Computed values

rhombohedral Ga4SSe2Te [R3m, #160], ε_biax = +2.4% in the (0001) plane / PBE+D3(BJ) (remark: doubtful: the gap is so narrow that the bands may be inverted) / electron band mass: 0.09 m₀